DFT results

MgRhCoSi (F-43m), (110) surface, 4.1 Å film by r2SCAN meta-GGA -> work function φ 4.1 eV